First-principles data

formula	symmetry	case	theory	d$_{min}$(Cl-Si) [Å]	off-center displacement of Cl from the vacancy at the nearest ideal Mo site [Å]
MoSi2	I4/mmm	Cl trapped at a vacancy of Mo, Cl next to 5 Si	r²SCAN	2.07	0.91